Computed values

When rhombohedral ClF$_{6}$Na$_{3}$Sn$_{2}$ in #167 is calculated with r2SCAN meta-GGA, the u$_{rms}$,∥c(F, 298 K) is 0.165 Å and the 298 K rms displacement ⟨u_⊥c²⟩^(1/2) of fluorine atoms is 0.144 Å. We ran r2SCAN meta-GGA on monoclinic F$_{2}$K$_{2}$O$_{5}$P$_{2}$ in #15 and found that its RMS atomic displacement (O, a axis, 298 K) is 0.157 Å, its u$_{rms}$(O) along b at 298 K is 0.192 Å, its u$_{rms}$,∥c(O, 298 K) is 0.150 Å, its RMS atomic displacement (F, a axis, 298 K) is 0.190 Å, its u$_{rms}$(F) along b at 298 K is 0.188 Å and its u$_{rms}$,∥c(F, 298 K) is 0.207 Å. We ran r2SCAN meta-GGA on SrSc2S4 in Pnma and found that its RMS atomic displacement (Sr, a axis, 298 K) is 0.096 Å, its u$_{rms}$(Sr) along b at 298 K is 0.083 Å, its u$_{rms}$,∥c(Sr, 298 K) is 0.095 Å, its RMS atomic displacement (Sc, a axis, 298 K) is 0.087 Å, its u$_{rms}$(Sc) along b at 298 K is 0.083 Å and its u$_{rms}$,∥c(Sc, 298 K) is 0.083 Å. When orthorhombic B$_{4}$S$_{7}$Sr in #31 is calculated with r2SCAN meta-GGA, the RMS atomic displacement (S, a axis, 298 K) is 0.075 Å, the u$_{rms}$(S) along b at 298 K is 0.079 Å and the u$_{rms}$,∥c(S, 298 K) is 0.076 Å. We ran r2SCAN meta-GGA on tetragonal CdMgP$_{4}$Si$_{2}$ in #82 and found that its u$_{rms}$,∥c(Mg, 298 K) is 0.116 Å, its 298 K rms displacement ⟨u_⊥c²⟩^(1/2) of magnesium atoms is 0.100 Å, its u$_{rms}$,∥c(Cd, 298 K) is 0.115 Å, its 298 K rms displacement ⟨u_⊥c²⟩^(1/2) of cadmium atoms is 0.104 Å, its u$_{rms}$,∥c(Si, 298 K) is 0.081 Å and its 298 K rms displacement ⟨u_⊥c²⟩^(1/2) of silicon atoms is 0.082 Å. When tetragonal CdMg$_{14}$O$_{16}$Zn in #123 is calculated with r2SCAN meta-GGA, the u$_{rms}$,∥c(Mg, 298 K) is 0.066 Å, the 298 K rms displacement ⟨u_⊥c²⟩^(1/2) of magnesium atoms is 0.065 Å, the u$_{rms}$,∥c(Cd, 298 K) is 0.053 Å, the 298 K rms displacement ⟨u_⊥c²⟩^(1/2) of cadmium atoms is 0.061 Å, the u$_{rms}$,∥c(Zn, 298 K) is 0.068 Å and the 298 K rms displacement ⟨u_⊥c²⟩^(1/2) of zinc atoms is 0.068 Å. When monoclinic KPr(SeO$_{4}$)$_{2}$ in P2$_{1}$/c is calculated with r2SCAN meta-GGA, the RMS atomic displacement (K, a axis, 298 K) is 0.129 Å, the u$_{rms}$(K) along b at 298 K is 0.133 Å, the u$_{rms}$,∥c(K, 298 K) is 0.135 Å, the RMS atomic displacement (Pr, a axis, 298 K) is 0.092 Å, the u$_{rms}$(Pr) along b at 298 K is 0.078 Å and the u$_{rms}$,∥c(Pr, 298 K) is 0.078 Å. When orthorhombic CaO$_{6}$Ru$_{2}$ in #62 is calculated with r2SCAN meta-GGA, the RMS atomic displacement (O, a axis, 298 K) is 0.076 Å, the u$_{rms}$(O) along b at 298 K is 0.072 Å and the u$_{rms}$,∥c(O, 298 K) is 0.077 Å.